{"compound": "the gas-phase reaction AlMe2(OMe) → AlMe2 + OMe", "method": "PBE0-D3(BJ)", "length of the Al-O bond to the dissociating ligand before dissociation [Å]": 1.696, "Σ(Wiberg-Mayer bond orders) to the leaving ligand": 0.81, "relaxed bond stiffness (inverse compliance) of the bond being cleaved [N/m]": 389, "total Bader charge of the departing ligand in the reactant complex [e]": -0.85, "De to unrelaxed fragments [kJ/mol]": 480}
{"compound": "three-coordinated Si defect (2 × Si, 1 × O neighbors) near the interface of Si(001) with HfO2", "system": "0.4 Å into the Si from interface 1, the upper (001) face of Si against HfO2, total charge 0, reaction: Si• + H2O → Si-OH + H", "method": "LC-ωPBE", "remark": "one path at one site in one model; the released atom ends up bonded, not free; an end point may not be fully relaxed; the path dips below its start; not checked against measurements", "ΔE = E_final − E_initial [eV]": -0.06}
{"compound": "vacancy-compensated Yb-doped Pca2₁ ZrO2, Yb on 12.5% of cation sites and vacancies on 3.12% of O sites", "system": "stress-free, single Zr28Yb4O62 special quasirandom structure, lowest-barrier path found without constraints for polarization reversal in 32 formula units", "method": "r²SCAN+rVV10", "remark": "4f levels left out", "volume per cation site at the transition state [Å3]": 34.28, "calculated VBM–CBM gap (at the transition state) [eV]": 4.2}
{"compound": "substitutional Cl on the Si site at the (112)[1-10] symmetric tilt grain boundary of C11b MoSi2", "system": "solute coverage 1.22 atoms/nm²", "method": "RPBE", "remark": "not checked against measurements", "E_seg at the most stable site vs. the same site type in bulk MoSi2 (negative if bound) [eV]": -1.04}
{"compound": "gaseous BH3", "system": "name: borane", "method": "binary-encounter-Bethe (BEB) theory on Hartree-Fock orbitals with an ωB97M-V threshold", "remark": "not checked against measurements", "Maxwellian EII rate coefficient at kT_e = 2 eV [m³/s]": 3.7e-17, "Maxwellian EII rate coefficient at kT_e = 3 eV [m³/s]": 4.5e-16, "Maxwellian EII rate coefficient at kT_e = 5 eV [m³/s]": 3.7e-15, "Maxwellian EII rate coefficient at kT_e = 10 eV [m³/s]": 2.2e-14}
{"compound": "gallium substituting for a single silicon atom 3.1 Å beneath the nickel-terminated (100) surface of delta-Ni2Si", "system": "axis convention b < a < c", "method": "RPBE on rescaled rev-vdW-DF2 geometries", "remark": "the same calculation in rev-vdW-DF2 missed its lab check on pure metals; the clean slab may be magnetic", "substitution energy of Ga for Si (Ga referenced to gas-phase GaH3 minus 3/2 H2, Si to solid Si) [eV]": -0.49}
{"compound": "gas-phase DEA reaction AsOI + e⁻ → AsO⁻ + I", "method": "r²SCAN-D4//ωB97X-D3(BJ)", "remark": "not checked against measurements", "minimum energy thermochemically required for the reaction at 0 K [eV]": 0.86}
{"compound": "bare Ru(0001)", "system": "reaction [C4H9S]* + Ru(EtCp)(dmpd) → dmpd* + [C4H9S]Ru(EtCp) (Ru(EtCp)(dmpd) = (2,4-dimethylpentadienyl)(ethylcyclopentadienyl)ruthenium) at a full inhibitor layer of butanethiol (bound by BuSH → C4H9S* + ½ H2; 5.7 per nm²), less one molecule per cell,, 1.57 nm² cell", "method": "optB88-vdW//r²SCAN+rVV10", "remark": "not checked against measurements; a higher saddle may lie on the way; from a constrained structure, not a true saddle", "TS energy relative to separated reactants [eV]": 2.81, "reaction barrier from the adsorbed state [eV]": 3.64}
{"compound": "a Ga vacancy near the interface of Al2O3 on GaN(0001)", "system": "6.1 Å into the GaN from interface 1, the Ga face, (0001), of GaN against Al2O3, at a site bonded to 4 N", "method": "HISS", "remark": "one site in one model; the defect moves or rebonds away from this site; not converged with the cell's size; the same calculation in HSE06 missed its lab check", "U_eff (q = +3) [eV]": 0.55}
{"compound": "reconstructed fluorinated β-Ga2O3(010) with terminal and bridging F after adsorption of 1.5 HF/nm²", "system": "reaction HF(g) → HF(surface, split or whole), 1.37 nm² surface cell", "method": "HSE06//r²SCAN+rVV10", "remark": "not checked against measurements; a rebuilt layer, which a real surface needn't reach", "integral reaction energy at this coverage, averaged from zero coverage [eV]": -0.71, "coverage-averaged reaction energy, 0.7 nm⁻² → this coverage [eV]": -0.75}
{"compound": "Σ9(221)[1-10] symmetric tilt GB in fcc Cu", "method": "r²SCAN", "remark": "this method missed its lab check", "grain boundary energy [J/m²]": 0.876, "area-normalized excess volume [Å]": 0.25}
{"compound": "CaTiO3 perovskite", "system": "(001) film coherently strained to LaNiO3, space group P21/m, pseudocubic axes with a ≤ b", "method": "PBEsol", "remark": "the same calculation in PBEsol on the r2SCAN+rVV10 structure missed its lab check; its symmetry isn't settled", "ε∞ along a": 6.28, "relative permittivity at optical frequencies for E ∥ b": 6.28, "high-frequency dielectric constant along c": 6.27}
{"compound": "Cl-terminated Si(001)-(2×1)", "system": "reaction GeH4(g) + Cl* → GeH3* + HCl(g) (exchange with a surface group; the two bonds swap partners) at a surface Si atom, 2.36 nm² surface cell", "method": "HSE06-D3(BJ)//r²SCAN+rVV10", "remark": "not checked against measurements; includes a rearrangement after desorption", "overall kinetic barrier for reaction and desorption (largest cumulative climb between any state and a later one) [eV]": 1.80}
{"compound": "4H-SiC", "space_group": "P63mc", "system": "vacancy of Si next to interstitial O, 4H polytype, charge -1, spin 1/2, on the hexagonal site of Si, about Cs symmetry, nucleus: Si with 4 C at 1.84 to 1.90 Å, 1.84 Å from the atom with the most spin", "method": "r²SCAN on HSE06 geometries", "remark": "the isotropic part lacks core polarization", "²⁹Si a_iso [MHz]": 29.3, "anisotropic HF interaction constant b for ²⁹Si (defined by A∥ = a + 2b) [MHz]": 0.50}
{"compound": "free-standing (112) slab of tetragonal (P42/nmc) Hf0.5Zr0.5O2 with 16 cation layers", "system": "bare slab with cations ordered in alternating Hf and Zr planes, Miller indices for a 3.6 × 3.6 × 5.2 Å cell", "method": "PBEsol on r²SCAN+rVV10 geometries", "remark": "not checked against measurements", "relative energy of the parent bulk polymorph, referenced to bulk monoclinic P21/c [meV per cation]": 106.6}
{"compound": "substitutional Sb at a top-layer Si site of Co/Si-terminated CoSi(100)", "method": "RPBE on rescaled rev-vdW-DF2 geometries", "remark": "the same calculation in rev-vdW-DF2 missed its lab check on pure metals", "energy of segregation from the corresponding site 4.4 Å deep to this site (negative if favorable) [eV]": -2.73}
{"compound": "aqueous cleavage of the In-O bond of In(OH)2(H2O)-OGa(OH)2(H2O) (a cluster model of an oxide of In, Ga, Zn or Sn, such as IGZO or ITO) by H3PO4", "system": "3 added explicit waters, c(etchant) = 1 mol/L, via initial addition of the new group to the metal", "method": "r²SCAN-D4/SMD//B3LYP-D4", "remark": "this method missed its lab check; the metal has fewer neighbors than in many solids, so may react far more easily than its film; the metal may hold too few waters; ωB97M-V's barriers on metals are below measured ones; forms with a further bridge, which can be much lower, were left out", "activation free energy at 25 °C (largest rise from the reactants or any earlier minimum) [kJ/mol]": 42.9, "log₁₀(k_TST/s⁻¹) per bond (25 °C, [etchant] = 1 M)": 5.3}
{"compound": "SiTi", "space_group": "Pnma", "system": "O in an interstitial position (O_i), lowest-energy site, O referenced to gas-phase O2", "method": "RPBE on rescaled r²SCAN geometries", "remark": "not checked against measurements", "E_sol (no ZPE) [eV]": -0.83, "E_sol incl. r2SCAN ZPE [eV]": -0.78}
{"compound": "monoclinic HfO2", "space_group": "P21/c", "system": "H in an interstitial position neighboring an O self-interstitial (H_i–O_i), charge +1, at a 3-fold site of O, C1 symmetry, local vibrational mode: the highest of 4, mainly a stretch of O-H", "method": "r²SCAN", "remark": "the neighbours' giving way would lower it by roughly 2%", "1D anharmonic fundamental frequency along this mode [cm^-1]": 3328, "ν_anh(0→2) [cm^-1]": 6448, "anharmonically corrected fundamental band position after H-to-D exchange [cm^-1]": 2461, "anharmonic isotopic frequency ratio ν_H/νD": 1.353, "anharmonic frequency shift relative to the harmonic value [%]": -5.6}
{"compound": "Pb", "space_group": "Fm-3m", "system": "B step (close-packed, with a triangular microfacet) on the (111) surface, unreconstructed, one layer high, from the vicinal (332) surface with terraces 16.1 Å wide", "method": "PBEsol", "remark": "rough, as it depends on the slab's thickness; such dipoles came out smaller than the few measured ones", "step dipole per period along the edge (positive values lower the work function) [D]": 0.005}
{"compound": "AlN", "system": "In on the Al site (In_Al), charge-neutral", "method": "r²SCAN", "smallest eigenvalue of the on-site force-constant matrix of In [eV/Å²]": 19.2, "middle eigenvalue of the on-site force-constant matrix of In [eV/Å²]": 21.4, "maximum principal value of the onsite force-constant tensor Φii of the indium atom [eV/Å²]": 21.4}
{"compound": "isolated neutral Na–Ag atom pair", "system": "lowest-energy spin-unrestricted solution found", "method": "scalar-relativistic r²SCAN", "net number of unpaired electrons at 0.5 Å": 2, "net number of unpaired electrons at 0.6 Å": 2, "net number of unpaired electrons at 0.7 Å": 2, "net number of unpaired electrons at 0.8 Å": 2, "net number of unpaired electrons at 0.9 Å": 2, "net number of unpaired electrons at 1 Å": 2}
{"compound": "amorphous In-Ga-Zn-O (In:Ga:Zn = 2:1:1)", "system": "In atom (bonded to 6 O; 2.95 Å from the defect) at interstitial H (charge -1; as a hydroxyl; nearest metals In at 2.6 Å, In at 2.6 Å, Ga at 2.6 Å, In at 3.0 Å and In at 3.1 Å)", "method": "r²SCAN", "remark": "such values missed their lab check, which had only other elements; a learned potential made the glass; it may ionize in a larger cell; metals trap two of the electrons, and in HSE06 such forms are almost never as stable as charge +1; includes a lasting rearrangement of the glass", "¹¹⁵In quadrupolar coupling constant C_Q [MHz]": -189, "asymmetry parameter of the nuclear quadrupole interaction": 0.51}
{"compound": "the aqueous cleavage of the Si-N bond of SiF3-NH2 (a cluster model of silicon nitride) by H3PO4", "system": "3 further explicit waters, etchant at 1 mol/L, an alternative to the lowest path found, associative path", "method": "ωB97M-V/C-PCM//B3LYP-D4", "remark": "this method missed its lab check; rough, as a constrained structure stands in for a saddle; ωB97M-V's Si-N barriers are far below those from measured etch rates", "activation free energy at 25 °C (largest rise from the reactants or any earlier minimum) [kJ/mol]": 84.5}